[DFT (r2SCAN)] Na5MoO4N (space group Cmcm): energy above hull = 0.0 meV/atom, cohesive energy = 4.12 eV/atom, density = 3.20 g/cm³
[r2SCAN shifted to the HSE06 gap+SOC] Bi12RuO20 (space group I23): direct absorption at 589 nm = 11 per μm, efficiency of an ideal solar cell 0.5 μm thick by direct absorption = 25.8 %
[DFT (r2SCAN)] Hf2ZrPd3 (space group P4/mmm): plasma frequency = 4.85 eV, rms Fermi velocity = 4.67 ×10⁵ m/s, resistivity times mean free path = 10.3 ×10⁻¹⁶ Ω m², lowest plasma frequency = 2.80 eV, highest plasma frequency = 5.61 eV, resistivity times mean free path along best axis = 7.86 ×10⁻¹⁶ Ω m²
[DFT (r2SCAN)] FrAgF6 (space group R-3m): distance to the next valence band = 0.00 eV